formula & space group & case & functional & remark & result \\
\hline
monoclinic GeSiN₂O & Cc, monoclinic & +3% biaxial strain in the (010) plane, other dimensions held & PBEsol & doubtful & energy relative to the unstrained structure 20.09 meV atom⁻¹ \\
orthorhombic SrCu₂O₃ & Cmmm, orthorhombic & -3.6% biaxial strain in the (010) plane, other dimensions held & r2SCAN & doubtful & energy relative to the unstrained structure 29.07 meV atom⁻¹ \\
gamma-tungsten(VI) oxide & - & +1.6% biaxial strain in the (001) plane, other dimensions held & PET-OMat-S (machine-learned potential) & doubtful & energy relative to the unstrained structure 9.844 meV atom⁻¹; mean in-plane stress σ_∥ (positive = tensile) 5.964 GPa \\
orthorhombic Ga₃Al₃N₄As₂ & Pmm2, orthorhombic & +1% uniaxial strain along [010] & PET-MAD-S 1.6 (machine-learned potential) & - & energy relative to the unstrained structure 0.649 meV atom⁻¹; uniaxial tensile stress (negative in compression) 1.498 GPa \\